At the B3LYP-D4/C-PCM with 12 explicit outer waters level, [Zr(H2O)8]4+ (solvent: water) (CN = 8, square antiprismatic, total spin 0) shows a mean bond length from Zr to water of 2.227 Å, a mean number of hydrogen bonds donated to the outer waters of 14.7 and a mean number of hydrogen bonds accepted from the outer waters of 0.3.